First-principles data

1. amorphous InGaZnO4, Zn atom (bonded to 4 O; 3.29 Å from the defect) at interstitial H (charge -1; as H on metal; nearest metals In at 1.9 Å, Zn at 2.1 Å, Ga at 2.1 Å, Zn at 2.3 Å and In at 3.1 Å): HSE06 on r2SCAN geometries (remark: such values missed their lab check; a learned potential made the glass; usually not the lowest form at this charge) ⁶⁷Zn C_Q -33.2 MHz